DFT results

[r²SCAN+rVV10] C11b WSi2(110) / one sheet of graphene / C11b WSi2(110) junction, from the bottom layer upward, supercells of 4:13:4 surface cells, maximum applied strain 1.2%, layer-to-layer rotations of 16° then 16° in the close-packed rows, zigzag rows for the sheet (remark: the same calculation in r2SCAN missed its lab check; an idealized interface; a lower structure may exist): work of adhesion (between the graphene and the upper WSi2) = 0.50 J/m²